1. Nb5Ge in Cmmm, V_Nb^{0} center (site 2 of 3), Ge-rich limit, 24-atom supercell: vdW-DF3-opt1 (remark: doubtful: it includes the strain energy of another functional's geometry) formation energy 2.79 eV
2. Cu2ZnSnSe4 in I-42m, Ga_Cu center, substituted fraction x = 1/10: optPBE-vdW (remark: doubtful) substitution energy 0.01 eV
3. okayamalite (Ca2B2SiO7), (100) face, 3.5 Å thick film: HSEsol electron affinity 1.43 eV
4. RhAl2 in P-62m: optB88-vdW density of states within about 0.2 eV of the Fermi level 0.277 states/eV per atom
5. Mn2CoGa in F-43m, Cu_Co center, substituted fraction x = 1/8: r2SCAN meta-GGA substitution energy 0.21 eV
6. D019 Ni3In: r2SCAN meta-GGA lattice constant a 5.288 Å, lattice constant c 4.185 Å, density 9.535 g/cm³, mean distance to the nearest neighbour 2.518 Å, shortest distance between two atoms 2.475 Å [observed: a = 5.32, c = 4.24 Å (Ni3Sn type)]
7. SrGa5 (11-20) surface in P6/mmm, 4.6 Å thick film: optB88-vdW work function 4.02 eV
8. Sc4Pd4SnPb in P4/m: SevenNet-0 (machine-learned potential) volume 19.8 Å³/atom
9. AsSeCl in P6_3mc: rVV10 volume 24.7 Å³/atom
10. Pt2GaSi (001) surface in P2_1/m, 12.5 Å thick film: DFT-LDA (remark: doubtful: it includes the strain energy of another functional's geometry) surface energy 1.55 J/m2
11. tiemannite (HgSe), W_Hg center, substituted fraction x = 1/16: DFT (PBEsol) (remark: doubtful: the moment doesn't fit the electron count, so bands are partly filled on this k-mesh) net spin moment of the cell 0.963 μB, largest spin moment on one atom 0.492 μB
12. CsKCd2Sb2 in P-3m1: HSE06 hybrid DFT volume 38.1 Å³/atom
13. CaLaZnIn (110) surface in F-43m, 8.0 Å thick film: DFT-LDA work function 3.59 eV
14. Ti2B3 in Cmcm, V_B^{0} center (site 1 of 3), calculated in a cell of 50 atoms: DFT (PBEsol) density of states within about 0.4 eV of the Fermi level 0.379 states/eV per atom
15. SrGa2Al6 in P4/mmm: DFT (PBEsol) density of states within about 0.4 eV of the Fermi level 0.413 states/eV per atom
16. La4RuIr (100) surface in Cmmm, 9.4 Å thick film: r2SCAN+SOC work function 2.56 eV
17. C49 ZrSi2, Fe_Si center (next to 2 Si and 6 Zr), substituted fraction x = 1/36: r2SCAN meta-GGA substitution energy 0.98 eV
18. MgCd5Se6 in R3: HSE06 hybrid DFT calculated widest gap near the Fermi level 1.887 eV, calculated gap between filled and empty levels 1.887 eV
19. Sr2Pd4Zn5 in Fmmm: r2SCAN meta-GGA density of states within about 0.4 eV of the Fermi level 0.338 states/eV per atom
20. Mn2Cr3AlSe8 in R-3m: r2SCAN meta-GGA hole mass (harmonic mean over directions) 0.450 m_e, largest spin moment on one atom 4.338 μB
21. Y2Pt3AuAl4 in P-4m2, Ni_Pt center (4-fold site), substituted fraction x = 1/12: HSE06 hybrid DFT substitution energy 1.47 eV
22. FePt3Ni4 (010) surface in Immm, 7.5 Å thick film: r2SCAN meta-GGA work function 5.07 eV
23. AlGeO3 (10-10) surface in P-31m, 12.6 Å thick film: MS-PBEl electron affinity 3.01 eV
24. Mo5Sb4 in I4/m, Pb_Sb center, substituted fraction x = 1/12: r2SCAN meta-GGA substitution energy 0.90 eV